Relaxed structures from a DFT study of Al substituting for Hf at the (011) twin boundary in monoclinic HfO2

They can include metastable forms and reference structures, such as a clean host or a free molecule. Learned potentials proposed many of the starting structures, and made any amorphous part.

A periodic cell (AlHf107O216, charge -1), relaxed in r2SCAN:
324
Lattice="9.3556 -7.3571 0 5.9847 7.3571 0 -0.0218 0.1695 32.8333" pbc="T T T"
O 9.664 -6.708 0.247
O 10.527 0.644 0.212
O 5.411 0.661 0.235
O 5.946 -1.944 1.114
O 11.069 -1.95 1.122
O 6.821 5.407 1.115
O 8.153 0.946 1.442
O 13.272 0.947 1.445
Hf 9.025 -4.987 1.52
O 8.326 -2.88 1.468
O 3.034 0.946 1.471
Hf 4.76 2.359 1.524
Hf 9.89 2.358 1.502
O 4.086 4.467 1.486
O 9.199 4.476 1.467
Hf 4.326 -0.866 1.702
Hf 9.442 -0.869 1.671
Hf 14.565 -0.858 1.69
O 5.645 -4.421 2.313
O 6.512 2.939 2.319
O 10.756 -4.416 2.354
O 9.551 -6.72 2.725
O 5.318 0.633 2.709
O 10.441 0.625 2.684
Hf 6.765 -2.768 2.985
Hf 11.911 -2.767 3.005
Hf 7.667 4.575 2.982
O 7.823 -0.851 3.21
O 2.707 -0.845 3.242
O 12.957 -0.849 3.224
O 7.916 -4.639 3.376
Hf 2.056 1.172 3.442
Hf 7.181 1.181 3.372
Hf 12.306 1.17 3.371
O 3.673 2.699 3.403
O 8.799 2.706 3.365
O 5.002 -1.884 3.481
O 10.127 -1.885 3.478
O 5.907 5.483 3.489
O 6.09 1.942 4.919
O 11.211 1.91 4.914
O 10.339 -5.416 4.971
O 7.42 -2.714 4.997
O 12.549 -2.708 5.013
O 8.285 4.609 4.986
Hf 3.86 -1.198 5.129
Hf 9.016 -1.223 5.071
Hf 14.234 -1.185 5.121
O 8.346 0.813 5.159
O 13.475 0.82 5.173
O 3.166 0.812 5.276
Hf 8.561 -4.585 5.441
Hf 9.437 2.778 5.435
Hf 4.291 2.769 5.456
O 4.648 -3.029 5.982
O 9.699 -2.976 6.032
O 5.646 -0.63 5.984
O 10.755 -0.636 5.979
O 5.486 4.391 6.022
O 6.607 6.817 6.066
Al 1.535 1.137 6.62
Hf 6.779 0.943 6.662
Hf 11.892 0.926 6.666
O 6.991 -4.492 6.917
Hf 6.353 -2.44 6.923
Hf 11.469 -2.447 6.921
O 2.692 2.868 6.904
O 7.876 2.878 6.925
O 2.96 -1.208 7.035
O 7.927 -0.951 7.039
O 13.04 -0.954 7.044
Hf 7.248 4.959 6.953
O 9.302 -5.497 7.227
O 10.137 1.823 7.233
O 5.041 1.866 7.231
O 5.229 -1.821 8.512
O 10.319 -1.81 8.507
O 2.286 0.892 8.477
O 6.059 5.516 8.526
O 7.408 0.964 8.694
O 12.528 0.967 8.694
Hf 3.807 2.401 8.746
Hf 8.133 -4.918 8.769
O 7.495 -2.868 8.812
O 12.585 -2.873 8.807
Hf 8.976 2.445 8.801
O 8.32 4.47 8.866
Hf 3.422 -0.942 9.007
Hf 8.556 -0.929 9.06
Hf 13.669 -0.933 9.061
O 8.816 -6.715 9.748
O 9.881 -4.359 9.695
O 4.539 0.639 9.733
O 5.594 2.984 9.708
O 10.741 3 9.703
O 9.692 0.644 9.757
Hf 5.908 -2.763 10.292
Hf 11.021 -2.768 10.288
Hf 6.747 4.562 10.3
O 1.871 -0.79 10.557
O 6.983 -0.804 10.574
O 12.093 -0.802 10.575
Hf 1.199 1.22 10.635
Hf 6.284 1.228 10.646
O 7.05 -4.628 10.737
Hf 11.437 1.236 10.654
O 2.796 2.697 10.711
O 7.898 2.705 10.743
O 4.125 -1.933 10.809
O 9.235 -1.935 10.816
O 4.975 5.421 10.823
O 9.46 -5.477 12.242
Hf 3.042 -1.18 12.345
O 5.206 1.889 12.26
O 10.325 1.891 12.259
O 6.547 -2.712 12.365
O 11.658 -2.726 12.352
Hf 8.152 -1.174 12.366
Hf 13.26 -1.178 12.37
O 7.414 4.643 12.357
O 2.4 0.854 12.524
O 7.505 0.852 12.532
O 12.627 0.857 12.526
Hf 7.683 -4.579 12.749
Hf 3.43 2.77 12.747
Hf 8.546 2.773 12.753
O 4.904 -0.631 13.04
O 10.02 -0.633 13.042
O 5.771 6.724 13.041
O 8.826 -2.941 13.415
O 4.576 4.415 13.421
O 9.693 4.417 13.413
Hf 0.783 0.861 14.057
Hf 5.892 0.862 14.065
Hf 11.006 0.866 14.063
Hf 5.446 -2.364 14.234
Hf 10.56 -2.363 14.24
Hf 6.319 4.993 14.234
O 6.14 -4.471 14.27
O 11.249 -4.47 14.271
O 2.07 -0.95 14.289
O 7.185 -0.951 14.297
O 12.294 -0.951 14.296
O 7.007 2.887 14.273
O 8.519 -5.407 14.615
O 4.268 1.949 14.617
O 9.385 1.95 14.622
O 4.811 -0.644 15.512
O 9.925 -0.642 15.513
O 5.682 6.712 15.511
Hf 7.392 -4.621 16.05
O 7.433 4.652 16.05
O 6.564 -2.708 16.05
O 11.678 -2.706 16.052
Hf 2.93 -1.066 16.105
Hf 8.047 -1.067 16.112
Hf 13.161 -1.068 16.112
Hf 3.148 2.737 16.052
Hf 8.26 2.737 16.054
O 1.932 0.936 16.154
O 7.044 0.937 16.156
O 12.16 0.937 16.154
O 3.935 -2.937 16.311
O 9.053 -2.937 16.308
O 4.807 4.419 16.316
O 8.528 -5.44 17.533
O 4.285 1.917 17.534
O 9.398 1.917 17.534
Hf 5.351 -2.555 17.803
Hf 10.467 -2.555 17.805
Hf 6.224 4.803 17.806
O 6.137 -4.518 17.945
O 11.251 -4.518 17.945
O 1.794 -1.052 17.885
O 6.906 -1.053 17.887
O 12.019 -1.052 17.887
O 7.009 2.84 17.946
Hf 0.807 0.853 18.047
Hf 5.919 0.852 18.049
Hf 11.033 0.854 18.047
O 4.426 -0.726 18.293
O 9.536 -0.726 18.289
O 14.649 -0.726 18.289
O 8.904 -3.11 19.05
O 4.663 4.247 19.054
O 9.776 4.246 19.051
Hf 7.684 -4.675 19.397
Hf 3.443 2.682 19.398
Hf 8.556 2.682 19.398
O 2.331 0.786 19.607
O 7.444 0.786 19.607
O 12.558 0.786 19.607
Hf 2.961 -1.265 19.713
Hf 8.073 -1.266 19.714
Hf 13.187 -1.266 19.714
O 6.516 -2.708 19.82
O 11.629 -2.707 19.82
O 7.387 4.651 19.82
O 9.318 -5.835 19.914
O 5.076 1.523 19.915
O 10.19 1.521 19.914
O 4.257 -1.607 21.244
O 9.37 -1.607 21.243
O 5.129 5.752 21.244
O 7.014 -4.674 21.413
O 2.771 2.683 21.413
O 7.885 2.683 21.413
Hf 1.198 1.23 21.5
Hf 6.312 1.231 21.5
Hf 11.426 1.23 21.5
O 1.875 -0.784 21.608
O 6.988 -0.785 21.608
O 12.101 -0.785 21.608
Hf 5.874 -2.743 21.824
Hf 10.987 -2.743 21.824
Hf 6.745 4.614 21.824
O 9.748 -4.292 22.228
O 5.506 3.065 22.228
O 10.619 3.065 22.228
O 8.914 -6.665 22.626
O 4.672 0.692 22.625
O 9.785 0.692 22.625
Hf 3.442 -0.854 23.067
Hf 8.556 -0.855 23.066
Hf 13.669 -0.854 23.066
O 7.448 -2.815 23.283
O 12.561 -2.815 23.283
O 8.319 4.543 23.283
Hf 8.114 -4.84 23.372
Hf 3.872 2.517 23.372
Hf 8.985 2.517 23.371
O 2.311 1.061 23.479
O 7.424 1.061 23.479
O 12.537 1.061 23.479
O 5.082 -1.956 23.648
O 10.196 -1.955 23.648
O 5.954 5.402 23.648
O 9.36 -5.233 24.922
O 5.118 2.124 24.922
O 10.231 2.124 24.922
O 2.775 -0.891 25.09
O 7.889 -0.891 25.091
O 13.002 -0.892 25.091
Hf 6.328 -2.348 25.204
Hf 11.441 -2.349 25.204
Hf 7.199 5.009 25.204
O 6.995 -4.374 25.287
O 2.753 2.983 25.288
O 7.866 2.983 25.288
Hf 1.644 1.022 25.509
Hf 6.757 1.022 25.508
Hf 11.871 1.022 25.508
O 5.527 -0.524 25.944
O 10.641 -0.524 25.946
O 6.398 6.833 25.945
O 4.694 -2.896 26.343
O 9.807 -2.896 26.342
O 5.564 4.46 26.342
Hf 8.568 -4.446 26.751
Hf 4.326 2.91 26.751
Hf 9.44 2.911 26.75
O 3.212 0.952 26.963
O 8.326 0.952 26.963
O 13.44 0.953 26.962
Hf 3.889 -1.061 27.076
Hf 9.002 -1.062 27.077
Hf 14.114 -1.063 27.075
O 7.428 -2.512 27.158
O 12.541 -2.514 27.158
O 8.3 4.845 27.157
O 10.187 -5.581 27.328
O 5.942 1.771 27.326
O 11.057 1.775 27.325
O 5.125 -1.352 28.657
O 10.237 -1.358 28.658
O 8.796 2.877 28.75
O 5.996 6.003 28.654
O 7.927 -4.48 28.751
O 3.682 2.875 28.751
Hf 2.125 1.434 28.865
Hf 7.239 1.435 28.861
Hf 12.354 1.436 28.859
O 2.757 -0.616 28.967
O 7.871 -0.617 28.966
O 12.983 -0.617 28.965
Hf 6.758 -2.513 29.179
Hf 11.871 -2.515 29.179
Hf 7.628 4.842 29.176
O 5.535 -4.077 29.515
O 10.651 -4.078 29.523
O 6.403 3.28 29.508
O 0.655 0.894 30.277
O 5.776 0.895 30.282
O 10.885 0.894 30.268
Hf 4.278 -0.683 30.529
Hf 9.395 -0.682 30.528
Hf 14.506 -0.684 30.524
O 8.305 -2.674 30.629
O 4.063 4.684 30.628
O 9.177 4.685 30.626
O 3.291 1.226 30.692
O 8.406 1.225 30.686
O 13.519 1.223 30.688
Hf 9.096 -4.634 30.779
Hf 4.85 2.724 30.772
Hf 9.965 2.722 30.771
O 5.915 -1.747 31.037
O 11.032 -1.748 31.041
O 6.788 5.611 31.032
O 6.283 3.114 32.236
O 10.518 -4.25 32.263
O 11.389 3.107 32.251
O 3.152 -0.764 32.415
O 8.269 -0.767 32.413
O 13.39 -0.769 32.417
O 7.888 -4.482 32.53
Hf 7.054 -2.569 32.522
Hf 12.171 -2.567 32.527
Hf 2.166 1.234 32.486
Hf 7.266 1.242 32.464
Hf 12.389 1.237 32.466
O 3.647 2.877 32.535
O 8.758 2.877 32.526
Hf 7.923 4.789 32.517

A periodic cell (AlHf107O216, charge -1), relaxed in r2SCAN:
324
Lattice="9.3556 -7.3571 0 5.9847 7.3571 0 -0.0218 0.1695 32.8333" pbc="T T T"
O 9.654 -6.712 0.227
O 5.411 0.642 0.225
O 10.525 0.644 0.226
O 5.951 -1.949 1.116
O 11.068 -1.948 1.121
O 6.817 5.407 1.123
O 3.042 0.951 1.442
O 8.151 0.952 1.441
O 13.266 0.951 1.449
Hf 9.017 -4.993 1.504
O 8.329 -2.887 1.465
Hf 4.776 2.364 1.498
Hf 9.89 2.364 1.503
O 4.087 4.471 1.467
O 9.197 4.472 1.468
Hf 4.33 -0.866 1.675
Hf 9.444 -0.861 1.673
Hf 14.553 -0.86 1.682
O 5.643 -4.417 2.326
O 10.76 -4.414 2.317
O 6.51 2.942 2.324
O 9.565 -6.724 2.697
O 5.316 0.633 2.696
O 10.432 0.631 2.697
Hf 6.79 -2.772 2.985
Hf 11.906 -2.769 2.991
Hf 7.653 4.58 2.989
O 2.709 -0.857 3.212
O 7.831 -0.852 3.206
O 12.936 -0.854 3.215
O 7.922 -4.642 3.38
Hf 2.076 1.179 3.368
Hf 7.184 1.175 3.372
Hf 12.294 1.18 3.393
O 3.678 2.726 3.386
O 8.789 2.712 3.373
O 5.011 -1.89 3.479
O 10.13 -1.888 3.478
O 5.876 5.478 3.496
O 10.362 -5.421 4.915
O 6.101 1.935 4.922
O 11.212 1.933 4.929
O 7.438 -2.704 4.995
O 12.541 -2.697 5.027
O 8.286 4.628 5.001
Hf 3.899 -1.236 5.084
Hf 9.052 -1.228 5.092
Hf 14.137 -1.22 5.103
O 3.243 0.802 5.163
O 8.353 0.804 5.164
O 13.465 0.791 5.181
Hf 8.589 -4.562 5.438
Hf 4.316 2.768 5.45
Hf 9.428 2.763 5.446
O 4.596 -3 6.035
O 9.742 -2.984 6.03
O 5.644 -0.644 5.981
O 10.797 -0.638 6.005
O 5.455 4.36 6.043
O 6.52 6.715 5.99
Hf 1.668 0.933 6.677
Hf 6.781 0.929 6.678
Hf 11.914 0.943 6.731
O 7.016 -4.47 6.872
Hf 6.361 -2.444 6.937
O 2.752 2.874 6.931
O 7.841 2.869 6.926
Hf 11.529 -2.401 6.992
O 2.808 -0.967 7.044
O 7.928 -0.963 7.044
Hf 7.203 4.918 6.97
O 9.278 -5.516 7.212
O 5.018 1.81 7.231
O 10.108 1.822 7.226
O 13.05 -0.892 7.259
O 10.296 -1.866 8.507
O 5.199 -1.823 8.505
O 6.035 5.497 8.511
O 2.296 0.954 8.694
O 7.41 0.951 8.699
O 12.377 1.209 8.703
Hf 8.088 -4.959 8.785
O 7.461 -2.878 8.813
O 12.645 -2.868 8.834
Hf 3.868 2.447 8.817
Hf 8.983 2.44 8.815
O 8.345 4.492 8.821
Al 13.801 -1.138 9.119
Hf 3.444 -0.925 9.072
Hf 8.557 -0.942 9.076
O 8.73 -6.817 9.672
O 9.851 -4.391 9.716
O 5.638 2.976 9.706
O 4.582 0.636 9.759
O 9.691 0.63 9.754
O 10.689 3.029 9.756
Hf 5.9 -2.778 10.303
Hf 11.045 -2.769 10.282
Hf 6.776 4.586 10.297
O 12.171 -0.811 10.461
O 1.862 -0.819 10.565
O 6.99 -0.813 10.579
Hf 1.103 1.185 10.617
Hf 11.477 1.198 10.609
Hf 6.321 1.223 10.667
O 2.788 2.708 10.724
O 7.917 2.714 10.741
O 7.052 -4.609 10.752
O 4.126 -1.91 10.824
O 9.246 -1.941 10.819
O 4.998 5.416 10.767
O 9.429 -5.483 12.249
O 11.663 -2.699 12.335
Hf 13.281 -1.172 12.297
O 5.21 1.885 12.259
O 10.335 1.884 12.256
O 6.538 -2.706 12.373
Hf 3.03 -1.17 12.367
Hf 8.156 -1.181 12.366
O 7.421 4.639 12.362
O 2.38 0.85 12.514
O 12.629 0.845 12.495
O 7.513 0.851 12.528
Hf 3.425 2.768 12.732
Hf 7.67 -4.575 12.756
Hf 8.572 2.769 12.752
O 10.019 -0.633 13.029
O 5.785 6.72 13.013
O 4.896 -0.625 13.053
O 8.825 -2.94 13.418
O 4.581 4.415 13.384
O 9.692 4.421 13.424
Hf 0.772 0.858 14.048
Hf 11.01 0.866 14.035
Hf 5.895 0.869 14.066
Hf 5.446 -2.358 14.236
Hf 10.576 -2.359 14.215
Hf 6.312 4.987 14.218
O 6.138 -4.476 14.271
O 11.251 -4.466 14.253
O 2.065 -0.947 14.293
O 7.184 -0.946 14.296
O 12.303 -0.946 14.268
O 7.011 2.88 14.27
O 8.516 -5.407 14.622
O 4.267 1.95 14.616
O 9.391 1.944 14.624
O 9.926 -0.659 15.503
O 4.811 -0.643 15.525
O 5.673 6.709 15.49
O 6.558 -2.707 16.046
O 11.669 -2.707 16.036
Hf 3.145 2.736 16.044
Hf 8.261 2.739 16.048
O 7.428 4.652 16.041
Hf 7.392 -4.62 16.053
Hf 2.927 -1.066 16.105
Hf 8.05 -1.071 16.108
Hf 13.15 -1.064 16.086
O 1.926 0.939 16.154
O 7.046 0.937 16.158
O 12.163 0.933 16.156
O 3.928 -2.937 16.317
O 9.034 -2.944 16.331
O 4.799 4.42 16.305
O 8.527 -5.441 17.538
O 4.283 1.918 17.53
O 9.399 1.917 17.534
Hf 5.35 -2.553 17.799
Hf 10.465 -2.555 17.798
Hf 6.219 4.803 17.791
O 6.138 -4.515 17.945
O 11.251 -4.515 17.943
O 1.795 -1.054 17.883
O 6.908 -1.055 17.885
O 12.022 -1.056 17.879
O 7.009 2.843 17.942
Hf 0.808 0.854 18.047
Hf 5.919 0.852 18.042
Hf 11.036 0.853 18.042
O 4.428 -0.725 18.301
O 9.538 -0.725 18.287
O 14.658 -0.724 18.291
O 4.663 4.248 19.047
O 8.911 -3.11 19.061
O 9.779 4.247 19.055
Hf 7.687 -4.672 19.395
Hf 3.444 2.685 19.392
Hf 8.557 2.683 19.392
O 2.331 0.787 19.606
O 7.443 0.787 19.604
O 12.558 0.786 19.604
Hf 2.96 -1.266 19.711
Hf 8.075 -1.265 19.71
Hf 13.189 -1.264 19.706
O 6.518 -2.707 19.821
O 11.632 -2.706 19.82
O 7.388 4.65 19.82
O 9.319 -5.834 19.916
O 5.077 1.527 19.913
O 10.189 1.521 19.914
O 4.257 -1.605 21.245
O 9.372 -1.601 21.244
O 5.128 5.751 21.243
O 7.015 -4.676 21.414
O 2.773 2.684 21.413
O 7.886 2.682 21.413
Hf 1.2 1.232 21.496
Hf 6.312 1.232 21.494
Hf 11.425 1.231 21.494
O 1.875 -0.783 21.608
O 6.989 -0.783 21.608
O 12.102 -0.783 21.607
Hf 5.875 -2.742 21.82
Hf 10.989 -2.74 21.819
Hf 6.746 4.616 21.819
O 9.75 -4.29 22.228
O 5.508 3.066 22.228
O 10.621 3.066 22.227
O 8.917 -6.664 22.626
O 4.673 0.694 22.624
O 9.788 0.694 22.627
Hf 3.444 -0.853 23.063
Hf 8.557 -0.852 23.063
Hf 13.67 -0.853 23.062
O 7.448 -2.813 23.283
O 12.561 -2.813 23.283
O 8.319 4.544 23.283
Hf 8.115 -4.839 23.367
Hf 3.873 2.518 23.366
Hf 8.986 2.518 23.367
O 2.312 1.061 23.48
O 7.425 1.061 23.48
O 12.539 1.061 23.48
O 5.083 -1.954 23.649
O 10.196 -1.954 23.649
O 5.954 5.403 23.648
O 9.361 -5.232 24.923
O 5.118 2.125 24.922
O 10.232 2.126 24.922
O 2.777 -0.891 25.092
O 7.89 -0.891 25.092
O 13.004 -0.891 25.091
Hf 6.329 -2.347 25.199
Hf 11.442 -2.347 25.199
Hf 7.2 5.01 25.199
O 6.996 -4.373 25.287
O 2.753 2.984 25.287
O 7.866 2.984 25.287
Hf 1.645 1.024 25.504
Hf 6.759 1.024 25.504
Hf 11.872 1.024 25.504
O 5.529 -0.522 25.945
O 10.642 -0.522 25.945
O 6.4 6.835 25.945
O 4.696 -2.895 26.344
O 9.809 -2.895 26.343
O 5.567 4.462 26.343
Hf 8.569 -4.444 26.747
Hf 4.327 2.913 26.747
Hf 9.441 2.913 26.747
O 3.213 0.954 26.963
O 8.327 0.954 26.963
O 13.44 0.954 26.962
Hf 3.889 -1.061 27.071
Hf 9.003 -1.061 27.07
Hf 14.116 -1.061 27.071
O 7.43 -2.513 27.158
O 12.543 -2.513 27.158
O 8.301 4.844 27.157
O 10.186 -5.582 27.327
O 5.944 1.777 27.328
O 11.057 1.776 27.327
O 5.125 -1.351 28.657
O 10.239 -1.353 28.656
O 5.996 6.005 28.657
O 7.927 -4.481 28.751
O 3.686 2.877 28.751
O 8.798 2.878 28.751
Hf 2.127 1.435 28.857
Hf 7.241 1.436 28.858
Hf 12.354 1.435 28.858
O 2.757 -0.616 28.964
O 7.871 -0.616 28.964
O 12.984 -0.616 28.964
Hf 6.758 -2.512 29.173
Hf 11.872 -2.512 29.173
Hf 7.63 4.845 29.174
O 5.539 -4.076 29.52
O 10.651 -4.077 29.518
O 6.41 3.28 29.522
O 0.666 0.896 30.284
O 5.779 0.896 30.283
O 10.89 0.896 30.279
Hf 4.281 -0.684 30.524
Hf 9.396 -0.682 30.522
Hf 14.507 -0.684 30.524
O 8.306 -2.67 30.625
O 4.064 4.688 30.625
O 9.177 4.688 30.626
O 3.296 1.221 30.684
O 8.409 1.223 30.684
O 13.521 1.222 30.686
Hf 9.09 -4.633 30.766
Hf 4.848 2.725 30.767
Hf 9.963 2.725 30.769
O 5.916 -1.748 31.037
O 11.03 -1.747 31.037
O 6.787 5.609 31.038
O 10.507 -4.25 32.257
O 6.26 3.107 32.265
O 11.378 3.107 32.261
O 3.154 -0.767 32.417
O 8.27 -0.767 32.415
O 13.382 -0.766 32.417
O 7.88 -4.482 32.521
Hf 7.054 -2.568 32.517
Hf 12.166 -2.567 32.52
Hf 2.153 1.238 32.459
Hf 7.268 1.237 32.458
Hf 12.384 1.236 32.466
O 3.635 2.876 32.52
O 8.749 2.878 32.52
Hf 7.922 4.791 32.522
